DFT results

crystal, case, method, remark, ¹¹⁵In quadrupolar coupling constant C_Q [MHz]
a-InGaZnO4 (cooling rate 3 K/ps), "In atom (bonded to 6 O; 3.92 Å from the defect) at an O vacancy holding one H (charge -1; as H on metal; the missing O was bonded to 2 In and 1 Zn; nearest metals In at 1.8 Å, In at 1.8 Å, Zn at 2.0 Å, Ga at 3.0 Å and Ga at 3.4 Å)", HSE06 on r²SCAN geometries, "such values missed their lab check, which had only other elements; a learned potential made the glass; metals trap two of the electrons, and in HSE06 such forms are almost never as stable as charge +1; the sign means little, as η is near 1", -144